Simulation summary

At the OFR2 level, tetragonal Ba$_{2}$Al$_{7}$Ge (P$\bar{4}$m2) shows a theoretical band gap E$_{g}$ of 0.00 eV.